Computed values

WC run on SrHfO3 (R-3), neutral Sr vacancy, 30-atom cell finished: net spin moment of the cell = 2 μB, largest spin moment on one atom = 0.283 μB
vdW-DF-cx run on orthorhombic In₂Pd (#70), (010) face, 12.3 Å film (remark: doubtful: it includes the strain energy of another functional's geometry) finished: surface energy = 1.05 J/m2
v2-sregTM run on monoclinic Hf₃Co₂Si₄ (#12), (110) face, 14.2 Å film finished: density of states within about 0.2 eV of the Fermi level = 0.620 states/eV per atom
DFT (PBEsol) run on cubic Cr₄TaTi (#216), hafnium substituting for titanium (Hf_Ti), 1 in 4 finished: substitution energy = 0.14 eV
DFT (PBEsol) run on cubic Laves phase Co₂Yb, aluminum substituting for cobalt (Al_Co), 1 in 16 finished: lattice constant a = 7.030 Å, mean distance from the doped site to its 6 nearest neighbours = 2.508 Å, change in volume per atom = 1.107 %
DFT (PBEsol) run on tetragonal RhIrLa₂B₂N₂ (#115), (001) face, 15.0 Å film finished: surface energy = 1.04 J/m2
DFT (PBEsol) run on Ag8Zn2Ga (C2/m) (remark: without LO-TO splitting) finished: highest zone-center phonon = 171 cm-1
hybrid DFT (HSE06) run on Sb2AsS2 (C2/m), Ga substituting for As, 25% Ga finished: calculated widest gap near the Fermi level = 0.925 eV, calculated gap between filled and empty levels = 0.925 eV
hybrid DFT (HSE06) run on monoclinic V₂O₃ (#12), (100) face, 9.9 Å film finished: work function = 5.02 eV [experiment: V2O3 (R-3c): work function 4.9 eV (photoemission spectroscopy)]
DFT (PBEsol) run on BaBiO3 (R3), Se substituting for Bi (site 2 of 2), 1 in 8 (remark: doubtful: two programs disagree under PBEsol) finished: net spin moment of the cell = 1 μB
hybrid DFT (HSE06) run on hexagonal Ni₂Ge (#194), chromium substituting for germanium (Cr_Ge), 1 in 12 finished: spin polarisation near the Fermi level = -3.23 %, largest spin moment on one atom = 3.357 μB
hybrid DFT (HSE06) run on trigonal Pb₂MgSe₃ (#164) finished: lattice constant a = 4.185 Å, lattice constant c = 20.85 Å, density = 7.095 g/cm³, mean distance to the nearest neighbour = 2.952 Å, shortest distance between two atoms = 2.813 Å